Calculated properties

According to DFT-r2SCAN, BeCdSn2P4 (I-4) has a lattice thermal conductivity in its best direction at 300 K by the Boltzmann equation in r2SCAN of 18.55 W/(m K).
At the r2SCAN+rVV10 level, BaPd2S4 (P21/m) shows a density of 5.16 g/cm³, an energy above competing phases of -19 meV/atom and a cohesive energy of 4.36 eV/atom.
At the r2SCAN+rVV10 level, Hg1 Pm4 S2 (Cmcm, No. 63) shows a bulk modulus of 75 GPa.
At the vdW-DF-cx level, BiInS (C2/m) shows a density of 6.94 g/cm³ and an energy above competing phases of 57 meV/atom.